| compound | symmetry | case | method | remark | theoretical band gap [eV] |
|---|---|---|---|---|---|
| Co2IrNi2Al5 intermetallic | Amm2, orthorhombic | - | MS1 | - | 0.0 |
| Pb2CdSn3S6 (lead cadmium tin sulfide) | C2/m, monoclinic | - | DFT-HSE06 | - | 0.7 |
| CrPdP (chromium palladium phosphide) | P-62m, hexagonal | 120° magnetic order | DFT-HSE06 | - | 0.0 |
| C4H4TlI3N2 | P-1, triclinic | at 4 GPa | HSEsol | - | 2.3 |
| SrHOCl | P63mc | - | DFT-HSE06 | - | 6.6 |
| Pb2ScBiO6 | Fm-3m | on the lattice of Pb2ScNbO6 | TASK | - | 3.6 |
| C14H10N4O4 | P-1, triclinic | uniaxial [100] strain of -2.4%, laterally clamped | r2SCAN0 | - | 5.2 |
| NpAl3 intermetallic | Pm-3m, cubic | - | DFT-HSE06 | - | 0.0 |
| SrLa2Al2Ge4 (strontium lanthanum aluminum germanide) | P1, triclinic | Cm-ordered | DFT-HSE06 | - | 0.0 |
| Sc2Ni4AlSi3 | P-4m2 | +3.38% shear strain between [110] and [001] | revTPSS | - | 0.0 |
| MgZrBi | P4/nmm | - | SG4 | - | 0.0 |
| Ca2Pt2Ga intermetallic | Immm, orthorhombic | - | HISS+SOC | - | 0.0 |
| La4ZnAg2Ga intermetallic | R-3m, rhombohedral | - | DFT-PBEsol | - | 0.0 |
| MgSc2HfO6 | R3 | - | DSH | - | 7.7 |
| Sc2GeO4 | Fd-3m, cubic | at 8 GPa | DFT-HSE06 | - | 3.0 |
| C14H12O8S4 | P-1, triclinic | -0.5% [001] uniaxial strain | HSE06+D3(BJ) | - | 1.6 |
| W3S2Se4 | P3m1 | +1.5% uniaxial strain along [11-20], other dimensions held | GFN1-xTB (tight binding) | doubtful: it relaxed to a cell whose proportions differ from the given one's by over 8% | 0.9 |
| BaYSe2F | P4/mmm | - | DFT-HSE06 | - | 2.4 |
| Pb4SnS4Te | I4mm | -0.5% uniaxial strain along [100] | DFT-HSE06 | - | 0.8 |
| NaAlS2 (sodium aluminum sulfide) | I-42d, tetragonal | - | DFT (LDA) | - | 3.4 |
| V2InN | P63/mmc | on the lattice of Ti2InN | DFT (LDA) | - | 0.0 |
| ε1-Cu3Ge | Pmmn | +2% uniaxial strain along [100] | optB88-vdW | - | 0.0 |
| ScInCr2O8 (scandium indium chromium oxide) | P-3m1, trigonal | - | MS-PBEl | - | 2.1 |
| Nb2Ru3IrCo2 intermetallic | Pmm2, orthorhombic | at 5 GPa | DFT-PBEsol | - | 0.0 |